DFT results

formula & space group & method & calculated E$_{gap}$ [eV] \\
\hline
tetragonal ordered RbCl$_{0.5}$Br$_{0.5}$ & P4/mmm, tetragonal & PBE0@PBE & 6.0 \\